DFT results

FrCs3Pt2H4 (#38) | HSE06 hybrid DFT (remark: doubtful: it includes the strain energy of another functional's geometry) | formation energy referenced to the I4/mmm phases of Fr2PtH2 and Cs2PtH2: 0.551 meV per atom
FrCsPtH2 (#63) | PBEsol+SOC (remark: doubtful: it includes the strain energy of another functional's geometry) | formation energy referenced to the I4/mmm phases of Fr2PtH2 and Cs2PtH2: 0.112 meV per atom